Calculated properties

## ScMnCu4Ga2 (P4/mmm)
DFT-r2SCAN results
ε2^inter(0.5 eV): 26
ε2^inter(0.75 eV): 24
ε2^inter(1 eV): 24
ε2^inter(1.25 eV): 26
ε2^inter(1.5 eV): 29
ε2^inter(2 eV): 15

## LaNi2Ir (R3m)
DFT-r2SCAN results
ε2^inter(3 eV): 16
ε2^inter(5 eV): 7.7

## Fe₃Se₄ (C2/m)
DFT-r2SCAN results
ε2^inter(0.5 eV): 38
ε2^inter(0.75 eV): 16
ε2^inter(1 eV): 18
ε2^inter(1.25 eV): 15
ε2^inter(1.5 eV): 13
ε2^inter(2 eV): 13

## AuPtLa₂ (Pmc2₁)
DFT-r2SCAN results
ε2^inter(3 eV): 11
ε2^inter(5 eV): 7.5

## Ba2PtAu (Amm2)
DFT-r2SCAN results
ε2^inter(3 eV): 10
ε2^inter(5 eV): 5.2

## SnFeSr₂O₆ (P4/mmm)
r2SCAN+U results
ε2^inter(3 eV): 4.4
ε2^inter(5 eV): 1.1

## Y2ZrIr3 (P-3m1)
DFT-r2SCAN results
ε2^inter(3 eV): 9.9
ε2^inter(5 eV): 11

## TiCr5 (Cmmm)
DFT-r2SCAN results
ε2^inter(3 eV): 21
ε2^inter(5 eV): 11

## Sn₂CoLa₆ (Fm3̄m)
DFT-r2SCAN results
ε2^inter(0.5 eV): 70
ε2^inter(0.75 eV): 56
ε2^inter(1 eV): 29
ε2^inter(1.25 eV): 29
ε2^inter(1.5 eV): 21
ε2^inter(2 eV): 16

## Ni₅Se₈ (F4̄3m)
DFT-r2SCAN results
ε2^inter(0.5 eV): 73
ε2^inter(0.75 eV): 38
ε2^inter(1 eV): 36
ε2^inter(1.25 eV): 31
ε2^inter(1.5 eV): 21
ε2^inter(2 eV): 16

## AuPdBaSb₂ (P2₁/m)
r2SCAN+rVV10 results
ε2^inter(3 eV): 10
ε2^inter(5 eV): 7.6

## InHfSc₆ (P4/mmm)
DFT-r2SCAN results
ε2^inter(3 eV): 12
ε2^inter(5 eV): 6.6

## AlAuTa (P4/nmm)
DFT-r2SCAN results
ε2^inter(0.5 eV): 32
ε2^inter(0.75 eV): 22
ε2^inter(1 eV): 26
ε2^inter(1.25 eV): 25
ε2^inter(1.5 eV): 29
ε2^inter(2 eV): 24

## AlTi₄N₂ (Cmcm)
DFT-r2SCAN results
ε2^inter(3 eV): 14
ε2^inter(5 eV): 8.1

## Ca₄SrBa (F4̄3m)
DFT-r2SCAN results
ε2^inter(3 eV): 1.2
ε2^inter(5 eV): 2.7

## Sn₄BiTe₂Se (P2/m)
r2SCAN+rVV10 results
ε2^inter(3 eV): 12
ε2^inter(5 eV): 2.6